DFT results

Calculations on KEuGeS4 in P21 with r²SCAN+rVV10 yield a bulk modulus divided by modulus of rigidity of 1.85, a longitudinal wave velocity of 3.40 km s⁻¹, a transverse acoustic velocity of 1.91 km s⁻¹, a mean sound velocity vm of 2.12 km s⁻¹, a Debye temperature θD of 214 K and a minimum lattice thermal conductivity κ_min of 0.46 W/mK.

With r2SCAN, we obtain for MnCoGa2 in No. 139 (remark: metallic, and in good metals electrons carry most of the heat) a bulk modulus divided by modulus of rigidity of 1.80, a longitudinal wave velocity of 5.30 km s⁻¹, a transverse acoustic velocity of 2.99 km s⁻¹, a mean sound velocity vm of 3.33 km s⁻¹, a Debye temperature θD of 420 K and a minimum lattice thermal conductivity κ_min of 1.1 W/mK.

With r²SCAN+rVV10, we obtain for C13H9CdN5S5 in No. 2 a bulk modulus divided by modulus of rigidity of 2.82, a longitudinal wave velocity of 2.96 km s⁻¹, a transverse acoustic velocity of 1.45 km s⁻¹, a mean sound velocity vm of 1.63 km s⁻¹, a Debye temperature θD of 204 K and a minimum lattice thermal conductivity κ_min of 0.57 W/mK.

With r2SCAN, we obtain for SrRhCuSi2 in I-4m2 (remark: metallic, and in good metals electrons carry most of the heat) a bulk modulus divided by modulus of rigidity of 1.80, a longitudinal wave velocity of 5.28 km s⁻¹, a transverse acoustic velocity of 2.98 km s⁻¹, a mean sound velocity vm of 3.32 km s⁻¹, a Debye temperature θD of 380 K and a minimum lattice thermal conductivity κ_min of 0.92 W/mK.

With r2SCAN, we obtain for Y4Pd3Ga in Pmm2 (remark: metallic, and in good metals electrons carry most of the heat) a bulk modulus divided by modulus of rigidity of 3.14, a longitudinal wave velocity of 4.18 km s⁻¹, a transverse acoustic velocity of 1.97 km s⁻¹, a mean sound velocity vm of 2.22 km s⁻¹, a Debye temperature θD of 234 K and a minimum lattice thermal conductivity κ_min of 0.56 W/mK.

With r2SCAN, we obtain for Ag2CoCr2S6 in C2/m (remark: metallic, and in good metals electrons carry most of the heat) a bulk modulus divided by modulus of rigidity of 3.34, a longitudinal wave velocity of 4.40 km s⁻¹, a transverse acoustic velocity of 2.04 km s⁻¹, a mean sound velocity vm of 2.29 km s⁻¹, a Debye temperature θD of 254 K and a minimum lattice thermal conductivity κ_min of 0.65 W/mK.

With r2SCAN, we obtain for Zr2AgAu in No. 51 (remark: metallic, and in good metals electrons carry most of the heat) a bulk modulus divided by modulus of rigidity of 2.29, a longitudinal wave velocity of 4.45 km s⁻¹, a transverse acoustic velocity of 2.34 km s⁻¹, a mean sound velocity vm of 2.62 km s⁻¹, a Debye temperature θD of 287 K and a minimum lattice thermal conductivity κ_min of 0.69 W/mK.

With r2SCAN, we obtain for h-MgO in No. 194 a bulk modulus divided by modulus of rigidity of 2.03, a longitudinal wave velocity of 8.66 km s⁻¹, a transverse acoustic velocity of 4.73 km s⁻¹, a mean sound velocity vm of 5.27 km s⁻¹, a Debye temperature θD of 706 K and a minimum lattice thermal conductivity κ_min of 2.0 W/mK. As measured, MgO (Fm-3m) has a longitudinal speed of sound of 9.661 km/s. As measured, MgO (cubic, Fm-3m) has a Debye temperature of 950 K (single crystal). As measured, MgO (periclase, Fm-3m) has a transverse speed of sound of 6.05 km/s (298 K, isotropic aggregate (VRH)).

Calculations on La6SeS5 in C2/m with r²SCAN+rVV10 (remark: metallic, and in good metals electrons carry most of the heat) yield a bulk modulus divided by modulus of rigidity of 2.08, a longitudinal wave velocity of 4.92 km s⁻¹, a transverse acoustic velocity of 2.66 km s⁻¹, a mean sound velocity vm of 2.97 km s⁻¹, a Debye temperature θD of 300 K and a minimum lattice thermal conductivity κ_min of 0.65 W/mK.

With r2SCAN, we obtain for Ti5C4O in No. 71 (remark: metallic, and in good metals electrons carry most of the heat) a bulk modulus divided by modulus of rigidity of 1.33, a longitudinal wave velocity of 10.1 km s⁻¹, a transverse acoustic velocity of 6.19 km s⁻¹, a mean sound velocity vm of 6.83 km s⁻¹, a Debye temperature θD of 942 K and a minimum lattice thermal conductivity κ_min of 2.7 W/mK.

Calculations on Ca3Zn2Sn in No. 65 with r2SCAN (remark: metallic, and in good metals electrons carry most of the heat) yield a bulk modulus divided by modulus of rigidity of 1.98, a longitudinal wave velocity of 4.00 km s⁻¹, a transverse acoustic velocity of 2.20 km s⁻¹, a mean sound velocity vm of 2.45 km s⁻¹, a Debye temperature θD of 247 K and a minimum lattice thermal conductivity κ_min of 0.54 W/mK.

Calculations on MnZr(AsO4)2 in No. 119 with r²SCAN+U yield a bulk modulus divided by modulus of rigidity of 2.35, a longitudinal wave velocity of 7.11 km s⁻¹, a transverse acoustic velocity of 3.70 km s⁻¹, a mean sound velocity vm of 4.14 km s⁻¹, a Debye temperature θD of 542 K and a minimum lattice thermal conductivity κ_min of 1.6 W/mK.

Calculations on Sc2InP in No. 166 with r2SCAN (remark: metallic, and in good metals electrons carry most of the heat) yield a bulk modulus divided by modulus of rigidity of 1.77, a longitudinal wave velocity of 5.35 km s⁻¹, a transverse acoustic velocity of 3.04 km s⁻¹, a mean sound velocity vm of 3.38 km s⁻¹, a Debye temperature θD of 359 K and a minimum lattice thermal conductivity κ_min of 0.81 W/mK.

Calculations on Mn2Ni3Zn in No. 123 with r2SCAN (remark: metallic, and in good metals electrons carry most of the heat) yield a bulk modulus divided by modulus of rigidity of 2.04, a longitudinal wave velocity of 5.70 km s⁻¹, a transverse acoustic velocity of 3.11 km s⁻¹, a mean sound velocity vm of 3.47 km s⁻¹, a Debye temperature θD of 449 K and a minimum lattice thermal conductivity κ_min of 1.3 W/mK.

With r2SCAN, we obtain for AgSnNb2S4 in No. 164 (remark: metallic, and in good metals electrons carry most of the heat) a bulk modulus divided by modulus of rigidity of 2.63, a longitudinal wave velocity of 4.76 km s⁻¹, a transverse acoustic velocity of 2.39 km s⁻¹, a mean sound velocity vm of 2.68 km s⁻¹, a Debye temperature θD of 294 K and a minimum lattice thermal conductivity κ_min of 0.72 W/mK.

Calculations on Sr2ZrSnO6 in No. 14 with r2SCAN yield a bulk modulus divided by modulus of rigidity of 1.84, a longitudinal wave velocity of 6.91 km s⁻¹, a transverse acoustic velocity of 3.88 km s⁻¹, a mean sound velocity vm of 4.32 km s⁻¹, a Debye temperature θD of 539 K and a minimum lattice thermal conductivity κ_min of 1.4 W/mK.